Calculated properties

formula; space group; case; functional; computed gap between filled and empty levels [eV]
TlAlPAs; R3m; Ti substituting for Tl (next to 1 As and 3 P), 1 in 8; optB88-vdW; 0.000
Ge2Si5; Imm2; As substituting for Ge (site 4 of 4), 1 in 8; DFT-LDA; 0.000